Computed values

- Be₂AsN₃ [Cmc2₁]: hybrid DFT (HSE06) formation energy -0.61 eV/atom